First-principles data

orthorhombic P2S3 [Pmn21], As replacing P (As_P), substituted fraction x = 1/16 by r2SCAN+rVV10 (remark: doubtful: it includes the strain energy of another functional's geometry) → energy of substitution 0.07 eV
monoclinic La2ZnGa2 [C2/m] by r2SCAN → minimum atomic pair distance r_min 2.620 Å
Ti5Cu [Cmmm], Ni substituting for Cu, 1 in 6 by r2SCAN+rVV10 → D(E) averaged from about 0.4 eV below to about 0.4 eV above EF 1.346 states/eV per atom
Zr2NbAg, slab cut parallel to the (110) plane, approximately 7 Å thick by HSE12s → workfunction 4.14 eV
tetragonal Sr3Ta2O7 [I4/mmm], neutral vacant Ta site (Va_Ta), 24 atoms per supercell by PBEsol → D(E) averaged from about 0.4 eV below to about 0.4 eV above EF 0.398 states/eV per atom
Ta2NbW4 [Cm], V substituting for Ta (8-fold site), 1 in 8 by HSE06 → D(E) averaged from about 0.4 eV below to about 0.4 eV above EF 0.564 states/eV per atom
monoclinic SiGe [Cm], (010) face, 5.9 Å film with H-terminated surfaces by r2SCAN → surface energy γ relative to the bulk crystal and gas-phase H2 0.230 J/m^2
TiBr2 [C2/m], neutral Ti interstitial, 36-atom cell by LDA (remark: doubtful: the moment doesn't fit the electron count, so bands are partly filled on this k-mesh) → total spin moment per cell 2.334 μB, largest atomic spin magnetic moment 1.707 μB
tetragonal MgLa2Sn9 [P4/mmm], Ga replacing Sn (Ga_Sn) (site 3 of 4), substituted fraction x = 1/18 by r2SCAN → energy of substitution 0.15 eV
hexagonal SmMn6Ge6 [P6/mmm], Al replacing Ge (Al_Ge) (site 2 of 3), substituted fraction x = 1/18 by PET-OMat-S (machine-learned potential) → energy of substitution -0.13 eV
tetragonal Pd9Sn2Bi [P4/mmm], Cd replacing Sn (Cd_Sn), with 25% cadmium by r2SCAN → unit cell dimension a 4.030 Å, lattice constant c 12.09 Å, mean dopant-site bond length (CN = 12) 2.843 Å, lattice volume change on a per-atom basis -0.294 %
CsPdO6I [P312], (11-20) surface, 7.7 Å film by PBEsol → E_surf 1.03 J/m^2
tetragonal ScTi2Ga4 [I4/mmm], (101) face, film thickness 4.2 Å by LDA → workfunction 4.49 eV
monoclinic V3PtN [C2/m], (100) face, film thickness 17.6 Å by r2SCAN → average nearest-neighbor distance ⟨dNN⟩ 2.098 Å, distance between the top and bottom atomic planes of the slab 15.55 Å, minimum atomic pair distance r_min 1.922 Å
tetragonal Al6As5Sb [P-4m2], Ge replacing As (Ge_As) (site 3 of 3), substituted fraction x = 1/20 by LDA (remark: doubtful: it includes the strain energy of another functional's geometry) → energy of substitution 1.83 eV
MgIrGe [P-62m], Ga substituting for Ge (next to 3 Ir and 6 Mg), 1 in 9 by LDA → D(E) averaged from about 0.4 eV below to about 0.4 eV above EF 0.330 states/eV per atom
FeNi2W [P4/mmm] by PET-OMat-S (machine-learned potential) → VRH shear modulus G 115.3 GPa, aggregate Young's modulus Y (VRH) 297.0 GPa, elastic constant C11 331.7 GPa, elastic constant C12 187.6 GPa, elastic constant C13 176.0 GPa, elastic constant C33 354.4 GPa
orthorhombic RbLiBr2 [Immm], (100) face, film thickness 10.7 Å by r2SCAN+rVV10 → valence band maximum below the vacuum level 6.17 eV
Hf3ZrN2 [C2/m], neutral N vacancy (next to 5 Hf and 1 Zr), 36-atom cell by r2SCAN → D(E) averaged from about 0.4 eV below to about 0.4 eV above EF 0.598 states/eV per atom
CrB-type MnB by PBEsol → formation energy per atom -0.55 eV per atom; vs measured: MnB (Pnma): formation enthalpy = -75.31 kJ/mol (298 K)
orthorhombic La2AgCu [Pmc21], (110) face, film thickness 7.3 Å by PBEsol → D(E) averaged from about 0.2 eV below to about 0.2 eV above EF 1.100 states/eV per atom
tetragonal SrSc2In3 [P4/mmm], (101) face, film thickness 10.4 Å by HSE06 → D(E) averaged from about 0.2 eV below to about 0.2 eV above EF 0.454 states/eV per atom
Ni8Cu [I4/mmm] by SOGGA → net spin moment 0.51 μB/atom
Cd5STe4 [I4/m] by MACE-MPA-0 (machine-learned potential) → formation energy per atom -0.33 eV per atom